transition-state theory on rev-vdW-DF2//r2SCAN+rVV10 (no better than guessing on published processes) run on Cu2O(100) with 5.6 bridging OH per nm² (a model of copper's native oxide) versus amorphous SiO2 with 4.1 OH per nm², initial uptake of HfI4 with no inhibitor, precursor at 10 Pa (remark: this method missed its lab check on sticking probabilities; first steps on ideal surfaces, not a film's selectivity; one patch of a glass that a learned potential made; the reference surface relaxed to a lower form; the slab has a lower form; this approach missed its lab check on selectivity; uptake on oxidised Cu may be too high) finished: log10 of the uptake rate on oxidised Cu over that on SiO2 (150 °C) = 0.0, log10 of the uptake rate on oxidised Cu over that on SiO2 (250 °C) = 0.0, log10 of the uptake rate on oxidised Cu over that on SiO2 (350 °C) = 0.1